formula, theory, shortest distance across [Å], interface dipole [eV]
monoclinic Ga₂O₃(100) with a Cr₂AlC(101̄0) overlayer, r²SCAN+rVV10, 1.82, 0.26